DFT results

| crystal | space group | functional | remark | formation energy from the elements [eV per atom] |
|---|---|---|---|---|
| Sc4SeSTe4 | Pm, no. 6 | rev-vdW-DF2 | - | -1.40 |
| In3AlNAs3 | P3m1, no. 156 | r2SCAN | - | -0.21 |
| TiMoInC | P6_3mc, no. 186 | LDA | doubtful: it includes the strain energy of another functional's geometry | -0.50 |
| Ge2Zn2S3Te | Cm, no. 8 | r2SCAN | doubtful: it includes the strain energy of another functional's geometry | -0.34 |
| Ga5N2P2As | Imm2 | PBEsol | - | -0.27 |
| Ag2Sn2Te3 | P2_1/c, no. 14 | BEEF-vdW | doubtful: it includes the strain energy of another functional's geometry | -0.04 |
| Ru2O2BrCl3 | C2, no. 5 | vdW-DF-cx | doubtful: it includes the strain energy of another functional's geometry | -0.90 |
| RuNi6Ag3 | P3m1, no. 156 | r2SCAN | - | 0.24 |
| Cu2CdSiSe4 | Pmn2_1, no. 31 | MACE-MPA-0+D3(BJ) (machine-learned potential) | - | -0.36 |
| MgLaAgSi2 | I-4m2, no. 119 | optB88-vdW | - | -0.47 |
| LaPtPdIn | P6_3mc, no. 186 | MACE-MPA-0 (machine-learned potential) | - | -0.88 |
| CaScAu | P-62m, no. 189 | HSE06 | - | -0.34 |
| CsMg4PAs2 | P4/mmm | r2SCAN | - | -0.83 |
| K2SBr3Cl3 | Fmm2 | SevenNet-0 (machine-learned potential) | doubtful: it relaxed to a cell whose proportions differ from the given one's by over 8% | -1.00 |
| Nb4VRh5 | P4/mmm, no. 123 | PBEsol | - | -0.42 |
| MnFe8Pt2Pd | Amm2 | HSE06 | not the ground state; doubtful: it includes the strain energy of another functional's geometry | -0.27 |
| V3WCo2Ge3 | Amm2, no. 38 | HSE06 | - | -0.12 |
| 2H-TaTe2 | P63/mmc | LDA | - | -0.33 |
| Ga6AlP6As | R3m | SevenNet-0+D3(BJ) (machine-learned potential) | - | -0.42 |
| ScVCr2O6 | R3, no. 146 | PBEsol | not the ground state | -2.45 |
| Pd2Cu13 | P-1, no. 2 | BEEF-vdW | doubtful: it includes the strain energy of another functional's geometry | -0.02 |
| SrPbH6 | R-3, no. 148 | PBEsol+D3(BJ) | doubtful: it includes the strain energy of another functional's geometry | 0.12 |
| CsTlCu2Cl4 | I222, no. 23 | HSE06 | doubtful: it relaxed to a cell whose proportions differ from the given one's by over 8% | -1.13 |
| CaPd3Si2 | P6/mmm, no. 191 | HSE06 | doubtful: it includes the strain energy of another functional's geometry | -0.86 |